Simulation summary

[optB86b-vdW on r2SCAN geometries] Ta₂C (space group P-3m1), vacancy-mediated Li diffusion, Ta sublattice, paired with V_Ta, rich limits at the elemental references or the onset of spontaneous vacancy formation, other compounds not considered (remark: the same calculation in r2SCAN missed its lab check; diffusion in real samples may be far faster): Ta-rich activation energy for diffusion via equilibrium vacancies = 7.95 eV, C-rich activation energy for diffusion via equilibrium vacancies = 6.96 eV
[BEEF-vdW on rev-vdW-DF2 geometries] bare (111)-oriented platinum surface, ordered monolayer of the alcohol C12H26O (R-OH → RO* + ½ H2, R = dodecyl), coverage 3.75 molecules nm⁻², 1 per surface cell (remark: not checked against measurements): energy change per molecule on reaction of the gas with the uncoated surface (negative if energy is released) = -0.15 eV, bare-substrate work function = 5.92 eV
[LAK on r2SCAN geometries] amorphous In-Zn-O with In:Zn = 2:1, O atom (bonded to 4 In; 3.33 Å from the defect) at interstitial H (charge +1; as a hydroxyl; nearest metals Zn at 2.4 Å, In at 2.6 Å, In at 2.8 Å, In at 2.9 Å and In at 3.0 Å) (remark: such values missed their lab check; a learned potential made the glass; the structure isn't a minimum in HSE06): ¹⁷O quadrupolar coupling constant C_Q = 2.66 MHz
[binary-encounter-Bethe (BEB) theory on G0W0 levels//ωB97X-D3(BJ)] gaseous InBr3(PMe3), name: tribromo(trimethylphosphine)indium (remark: not checked against measurements): ⟨σ_ion v⟩ for Maxwellian electrons at kT_e = 2 eV = 1.1e-15 m³/s, ⟨σ_ion v⟩ for Maxwellian electrons at kT_e = 3 eV = 8.5e-15 m³/s, ⟨σ_ion v⟩ for Maxwellian electrons at kT_e = 5 eV = 5e-14 m³/s, ⟨σ_ion v⟩ for Maxwellian electrons at kT_e = 10 eV = 2.4e-13 m³/s
[r2SCAN+rVV10//rev-vdW-DF2] SiH₃CH₃(ads) → SiH₂CH₃(ads) + H(ads) on Si-terminated NbSi₂(10-12), N(CH₃)₂-precovered at 3.9 nm⁻², lateral cell area: 1.53 nm² (remark: not checked against measurements; an adsorbed state may be short-lived; the surface itself rearranges): ΔEr (each adsorbed species calculated separately) = -0.91 eV
[PBEsol at r2SCAN's lattice] wurtzite AlN (space group P6₃mc), B-Si pair (B_Al–Si_Al), charge 0, C1 symmetry, local vibrational mode: the highest of 3, mainly a stretch of N-Si: harmonic wavenumber = 947 1/cm
[r2SCAN] a-InGaZnO (In:Ga:Zn = 3:1:1), O atom (bonded to 3 In and 1 Zn; 3.63 Å from the defect) at an O vacancy holding one H (charge -1; as H on metal; the missing O was bonded to 2 In and 2 Zn; nearest metals Zn at 1.8 Å, Zn at 1.9 Å, In at 2.1 Å, In at 2.6 Å and Zn at 3.7 Å) (remark: such values missed their lab check; a learned potential made the glass; it may ionize in a larger cell; metals trap two of the electrons, and in HSE06 such forms are almost never as stable as charge +1): ¹⁷O quadrupolar coupling constant C_Q = 1.46 MHz, asymmetry ηQ of the quadrupole coupling tensor = 0.54
[LAK on r2SCAN geometries] a-InGaZnO (In:Ga:Zn = 5:1:6), O atom (bonded to 1 In and 2 Ga; 3.16 Å from the defect) at an O vacancy (charge +2; the missing O was bonded to 2 In and 2 Zn; nearest metals Zn at 2.2 Å, In at 2.2 Å, Zn at 2.6 Å, In at 2.6 Å and Ga at 3.3 Å) (remark: such values missed their lab check; a learned potential made the glass): ¹⁷O quadrupolar coupling constant C_Q = 5.54 MHz
[r2SCAN] beta-Ga₂O₃, Zn substitutional on Ga (Zn_Ga), gallium site having 4 oxygen neighbours, mean distance 1.84 Å, excess of spin-up over spin-down worth 2 μB at charge +1 and 1 μB at charge 0, charge 0 relaxed to a metastable form (remark: one charge would lose its carrier to a band): configuration coordinate displacement ΔQ for the +1/0 transition = 1.92 amu^½ Å, largest atom displacement on changing charge state, +1/0 = 0.15 Å
[PBE0-D3(BJ)//ωB97X-D3(BJ)] gas-phase dissociative electron ionization of the NbCl₅–tetrahydrofuran adduct, e⁻ + NbCl₅(thf) → NbCl₄(thf)⁺ + Cl + 2 e⁻, thf: tetrahydrofuran (remark: not checked against measurements): thermochemical threshold at 0 K = 9.96 eV
[HSE06] cubic diamond (C), N-Si pair (N_C–Si_C), charge 0, spin 1/2, about Cs symmetry, nucleus: Si with 1 N at 1.65 Å and 3 C at 1.73 to 1.74 Å, part of the defect, 2.7 Å from the atom with the most spin: net unpaired spin inside the atomic Voronoi polyhedron = 0.003 electrons, p-projected spin magnetization within the atom's PAW sphere = -0.002 electrons, Nd↑ − Nd↓ in the atom's PAW sphere = 0.002 electrons
[ωB97M-V//ωB97X-D3(BJ)] vapor-phase conversion of Si(CH₃)₄ and CF₃ into Si(CH₂)(CH₃)₃ and CHF₃ by an abstraction mechanism: H(products) − H(reactants) at 298 K = -20.3 kJ mol⁻¹, ΔG_rxn (100 °C, 1 bar) = -30.4 kJ mol⁻¹, ΔG_rxn (200 °C, 1 bar) = -32.8 kJ mol⁻¹, ΔG_rxn (300 °C, 1 bar) = -35.1 kJ mol⁻¹, ΔG_rxn (400 °C, 1 bar) = -37.4 kJ mol⁻¹
[HSE06] InGaZnO₄ (space group P2/m), W-vacancy pair (W_In–v_Ga), Ga and Zn ordered in rows, charge -1, spin 1/2, on the In site with 6 O at a mean 2.19 Å, about C1 symmetry, nucleus: Ga with 5 O at 1.79 to 2.14 Å, 3.62 Å from the atom with the most spin (remark: sensitive to the k-mesh; the isotropic part lacks core polarization): principal value of A(⁶⁹Ga) closest to zero = 22.4 MHz, middle principal value of A(⁶⁹Ga) by magnitude = 22.6 MHz, ⁶⁹Ga A-tensor eigenvalue of largest magnitude = 27.3 MHz
[HSE06 on r2SCAN geometries] amorphous Ga-Zn-O with Ga:Zn = 1:5, Zn atom (bonded to 4 O; 3.09 Å from the defect) at an O vacancy (charge +2; the missing O was bonded to 4 Zn; nearest metals Zn at 1.6 Å, Zn at 1.9 Å, Zn at 2.2 Å, Zn at 2.5 Å and Zn at 3.1 Å) (remark: such values missed their lab check; a learned potential made the glass; includes a lasting rearrangement of the glass): ⁶⁷Zn NMR quadrupolar coupling parameter C_Q = 39.4 MHz
[RPBE-D3//r2SCAN+rVV10] HfCp(NMe2)3 adsorbed on hydroxylated monoclinic ZrO2(-111), with 4.5 bridging OH per nm², not dissociated, surface concentration 0.75E14 cm-2 (remark: not checked against measurements; partly dissociated, with a bond stretched by over 18%; at best metastable, as a reacted form is lower in r2SCAN+rVV10; a bond of the surface opens): Ead (negative values indicate attraction to the surface) = -1.47 eV
[DD-r2SCAN] sinoite (Si₂N₂O), O-on-N antisite defect (O_N), spin magnetic moments of 0 and 1 μB in charge states +1 and 0, respectively (remark: one charge is never the lowest (negative U); one vibration describes it poorly; such values missed their lab check): Huang-Rhys parameter for charge state +1, from the relaxed geometry of charge state 0 = 49, energy of the effective phonon mode at charge +1, 1D configuration coordinate for the +1/0 transition = 60 meV, energy of the effective phonon mode at charge 0, 1D configuration coordinate for the +1/0 transition = 46 meV, spectral width of the emission at T = 0 K (h⁺ capture, initial q = 0) = 0.64 eV
[RPBE + transition-state theory with a kT/h prefactor] Si dangling bond back-bonded to three C atoms near the SiO₂/4H-SiC(1-100) interface, 0.2 Å into the 4H-SiC from interface 1, total charge 0, reaction: Si• + H2O → Si-OH + H (remark: one path at one site in one model; not checked against measurements): log10(k_forward [s⁻¹]), ZPE included, at 125 °C = 0.0, log10(k_forward [s⁻¹]), ZPE included, at 400 °C = 5.5
[r2SCAN ΔSCF on r2SCAN+rVV10 geometries] hydroxylated α-Al2O3(0001), with 15.3 bridging OH per nm², Si atom (in a molecule with no bond to the surface; bonded to N and 3 C) of intact adsorbed SiMe3(NMe2), coverage 0.73 per nm² (remark: its lab check passed, but had no case like this): Si 2p3/2 core ionization energy (relative to the vacuum level of the surface with no adsorbate, calibrated using one experimental peak) = 105.27 eV
[HISS] zincblende InP, Mo substitutional on In (Mo_In), spin magnetic moments of 2 and 1 μB in charge states +1 and 0, respectively (remark: such barriers missed their lab check, and real ones can be far lower): classical barrier for electron capture at charge state +1 (configuration-coordinate diagram) = 0.41 eV, Marcus barrier for electron capture in charge state +1 = 0.43 eV
[r2SCAN] polar o-Hf₀.₅Zr₀.₅O₂ co-doped on the cation sublattice with La (6.25%) and W (3.12%), zero stress, single Zr₁₅Hf₁₄La₂WO₆₄ SQS, homogeneous polarization switching via the tetragonal phase (remark: not checked against measurements): energy barrier for polarization reversal = 33.2 meV per formula unit, total energy change on polarization reversal with the dopant configuration frozen = -9.7 meV per formula unit, half the switched polarization along c = 48.1 μC/cm²
[finite-field PBEsol] β-Si₃N₄(0001) covered with NH₂ (6.0 nm⁻²) and NH (6.0 nm⁻²), those unreacted N-H bonds that were held in place (21 per cell) around the step N-H* + Mo(NtBu)2(NMe2)2 → N-Mo(NtBu)2(NMe2)* + HNMe2, A_cell = 1.5 nm² (remark: not checked against measurements; each bond is taken as a local mode): ΣI_IR of their stretches (before the step, E ∥ surface normal) = 231 km/mol
[LAK on r2SCAN geometries] amorphous In-Ga-Zn oxide (In:Ga:Zn = 1:2:1), Ga atom (bonded to 4 O; 2.00 Å from the defect) at an O vacancy (charge +2; the missing O was bonded to 1 In and 2 Ga; nearest metals Ga at 2.0 Å, In at 2.4 Å, Ga at 3.0 Å, Ga at 3.1 Å and Ga at 3.2 Å) (remark: such values missed their lab check; a learned potential made the glass): C_Q (e²qQ/h) of ⁷¹Ga = -19.4 MHz
[r2SCAN] Cu (space group Fm-3m), V-N pair (V on Cu's site and interstitial N), 108-site supercell (remark: not checked against measurements): binding energy (most stable structure identified, positive for attraction and negative for repulsion) = 1.420 eV
[r2SCAN] CaF₂ (space group Fm-3m), O-Y pair (O_F–Y_Ca), charge 0, atom: Y with 1 O at 2.09 Å and 7 F at 2.31 to 2.46 Å, part of the defect: net Bader charge on Y in the ground state = 2.33 e